tetragonal NbAgGa2 [P4/mmm, No. 123], Al at the Ga position, 1 out of 16 | DFT (r2SCAN) | D(E) averaged from about 0.4 eV below to about 0.4 eV above EF 0.281 states/eV per atom
tetragonal V2NiAu [P4/mmm, No. 123], neutral Au vacancy defect, 32 atoms per supercell | SG4 | D(E) averaged from about 0.4 eV below to about 0.4 eV above EF 1.100 states/eV per atom
rhombohedral Mn2CrGeS6 [R3, No. 146] | DFT (r2SCAN) | D(E) averaged from about 0.4 eV below to about 0.4 eV above EF 0.304 states/eV per atom | DOS spin polarization near EF 45.41 % | largest local magnetic moment (spin contribution) 3.906 μB
monoclinic Hf2CoNiSi2Ge2 [Pm, No. 6] | optB86b-vdW | D(E) averaged from about 0.4 eV below to about 0.4 eV above EF 0.423 states/eV per atom
Mg6LaIn2 [P4/mmm] | DFT (PBEsol) | D(E) averaged from about 0.4 eV below to about 0.4 eV above EF 0.434 states/eV per atom
trigonal Sc3PdAl3Si2 [P31m, No. 157], Sn at the Si position, 1 out of 6 | DFT (r2SCAN) (remark: doubtful: the average over energy may be far from the value at the Fermi level itself, and can even change the other way) | D(E) averaged from about 0.4 eV below to about 0.4 eV above EF 0.406 states/eV per atom
orthorhombic RbFe2Te3 [C222_1, No. 20] | DFT (r2SCAN) (remark: doubtful: the cells may differ in a second way, such as a distortion that only some of them made, so their differences needn't come from the stated change) | D(E) averaged from about 0.4 eV below to about 0.4 eV above EF 0.511 states/eV per atom
tetragonal Ag2CuSnS4 [I-4, No. 82], neutral O in an interstitial position, 32 atoms per supercell | hybrid DFT (HSE06) | D(E) averaged from about 0.4 eV below to about 0.4 eV above EF 0.440 states/eV per atom
infinite-layer CaCuO2 | PBEsol+U | D(E) averaged from about 0.4 eV below to about 0.4 eV above EF 0.174 states/eV per atom
trigonal Zr6CoSi2 [P31m, No. 157], neutral Si vacancy defect, 27 atoms per supercell | OFR2 | D(E) averaged from about 0.4 eV below to about 0.4 eV above EF 1.101 states/eV per atom
rhombohedral Sc4Ag2ZnAl [R-3m, No. 166], neutral Al vacancy defect, 32 atoms per supercell | DFT (r2SCAN) | D(E) averaged from about 0.4 eV below to about 0.4 eV above EF 0.842 states/eV per atom
orthorhombic SnSi3C [Imm2, No. 44], Ge at the C position (next to 4 Sn), 1 out of 10 | r²SCAN+SOC | D(E) averaged from about 0.4 eV below to about 0.4 eV above EF 0.075 states/eV per atom
cubic MgTiIrRh [F-43m, No. 216], neutral Ir antisite on the Mg site, 32 atoms per supercell | r²SCAN+SOC | D(E) averaged from about 0.4 eV below to about 0.4 eV above EF 0.390 states/eV per atom
Sr3Au2Sn2 [C2/m], neutral Sn vacancy, 28-atom cell | HISS | D(E) averaged from about 0.4 eV below to about 0.4 eV above EF 0.388 states/eV per atom
rhombohedral Ag2CuAl2 [R3m, No. 160], neutral Cu vacancy defect, 35 atoms per supercell | hybrid DFT (HSE06) | D(E) averaged from about 0.4 eV below to about 0.4 eV above EF 0.266 states/eV per atom
tetragonal Ti12AgIn3 [P4/mmm, No. 123], Si at the In position (site 2 of 2), 1 out of 6 | SOGGA11 | D(E) averaged from about 0.4 eV below to about 0.4 eV above EF 1.353 states/eV per atom
orthorhombic Sc5Ge3 [Fmmm, No. 69], Mn at the Sc position (14-fold site), 1 out of 20 | DFT (r2SCAN) (remark: doubtful: the cells may be in different spin or electronic states, so their differences needn't come from the stated change) | D(E) averaged from about 0.4 eV below to about 0.4 eV above EF 0.788 states/eV per atom
trigonal Y3NiIn3Si2 [P31m, No. 157], neutral Y antisite on the In site, 27 atoms per supercell | DFT-LDA | D(E) averaged from about 0.4 eV below to about 0.4 eV above EF 0.513 states/eV per atom
MnSbTe, neutral Sb vacancy defect in a sheet, 36 atoms per supercell | DFT (r2SCAN) | D(E) averaged from about 0.4 eV below to about 0.4 eV above EF 0.341 states/eV per atom | DOS spin polarization near EF 22.22 % | total magnetic moment per cell 37.74 μB | largest local magnetic moment (spin contribution) 3.987 μB
In4NP2As [Pmm2], neutral In vacancy (next to 2 As and 2 P), 32-atom cell | DFT (r2SCAN) | D(E) averaged from about 0.4 eV below to about 0.4 eV above EF 0.247 states/eV per atom
monoclinic SrCa2LaIr [P2/m, No. 10], Pt at the Ir position, 1 out of 6 | DFT (r2SCAN) | D(E) averaged from about 0.4 eV below to about 0.4 eV above EF 0.700 states/eV per atom
tetragonal AmOCl [P4/nmm, No. 129], neutral O vacancy defect, 24 atoms per supercell | DFT (r2SCAN) (remark: doubtful) | D(E) averaged from about 0.4 eV below to about 0.4 eV above EF 0.801 states/eV per atom | DOS spin polarization near EF 100 %
monoclinic Ga3AlN3As [Cm, No. 8] | TPSS | D(E) averaged from about 0.4 eV below to about 0.4 eV above EF 0.062 states/eV per atom
Li2WF6 [P-31m], neutral W-on-Li antisite, 27-atom cell | DFT (r2SCAN) | D(E) averaged from about 0.4 eV below to about 0.4 eV above EF 0.723 states/eV per atom